Calculated properties

When S migration by the interstitial mechanism in TaC [Fm-3m] (at rest S takes a site of C and pushes that atom out, at the highest saddle for diffusion in three dimensions, S next to 4 C and 3 Ta) is calculated with r2SCAN, the lower local-mode energy ħω_⊥ of sulfur transverse to the path (frozen host) is 63 meV and the higher vibrational energy ħω of S perpendicular to the migration path (host atoms fixed) is 63 meV.